First-principles data

Task: estimate the optB86b-vdW result for ZrGe (Pnma).
Answer: density of electronic states g(E) within roughly 0.2 eV on either side of the Fermi level 0.252 states/eV per atom